- NbSi2O6 in P-31m, trigonal, +0.75% [0001] uniaxial strain: DFT-PBEsol volume 9.2 Å³ per atom